First-principles data

compound & symmetry & method & result & experiment \\
\hline
stishovite (SiO2) & P42/mnm & r2SCAN & high-frequency dielectric constant ε∞ 3.26; minimum optical vibrational frequency 232 cm-1; highest optical phonon frequency for q → 0 including the nonanalytic term 1060 cm-1; Pekar factor 1/ε∞ − 1/ε_0 0.212 & SiO2 (α-quartz, P3121): electronic permittivity 2.4 \\
LaOI & P4/nmm & r2SCAN & high-frequency dielectric constant ε∞ 4.28; minimum optical vibrational frequency 56 cm-1; highest phonon frequency 519 cm-1 & - \\
lithium tetrafluoroaurate (LiAuF4) & I4/mcm & r2SCAN & high-frequency dielectric constant ε∞ 2.77 & - \\
calcium chlorite (Ca(ClO2)2) & C2/m & r2SCAN & high-frequency dielectric constant ε∞ 3.26 & - \\